compound & system & theory & remark & result \\
\hline
bare (10$\bar{1}$0) surface of AlN & ordered monolayer of the sulfonic acid C8H18O3S (R-SO3H → RSO3* + H*, R = octyl, H* on a surface anion), molecular coverage 3.24 nm⁻², 1 per periodic cell & r2SCAN+rVV10 on rev-vdW-DF2 geometries & this kind of calculation missed its lab check; such changes were mostly too negative & vacuum level shift ΔE$_{vac}$ on coating, excluding band bending -0.71 eV \\
clean Al(111) & ordered monolayer of the phosphonic acid C2H7O3P (R-PO(OH)2 → RPO3H* + ½ H2, R = ethyl), molecular coverage 4.84 nm⁻², 1 per periodic cell & BEEF-vdW on rev-vdW-DF2 geometries & this kind of calculation missed its lab check; such changes were mostly too negative; a thicker slab binds a little more weakly & coating-induced work function change -2.06 eV \\
bare rutile SnO$_2$(110) & ordered monolayer of the thiol C10H5F17S (R-SH → RS* + H*, R = 1H,1H,2H,2H-perfluorodecyl, H* on a surface anion), molecular coverage 3.11 nm⁻², 2 per periodic cell & rev-vdW-DF2 & this kind of calculation missed its lab check; sensitive to the slab's thickness; such changes were mostly too negative & vacuum level shift ΔE$_{vac}$ on coating, excluding band bending -0.23 eV \\